Simulation summary

Q: What does r²SCAN give for a (100) slab of Ta4Mn in I4/m, #87 (10.8 Å slab)?
A: The work function φ is 3.95 eV.

Q: What does HSE06 give for the (110) surface of HfPdCuGa in F-43m (4.4 Å film)?
A: The work function φ is 4.05 eV.